Task: estimate the r²SCAN+D3(BJ) result for Sr4Br3Cl5 (space group Pm).
Answer: energy of mixing from SrBr2 and SrCl2 in the Pnma structure 9.917 meV/atom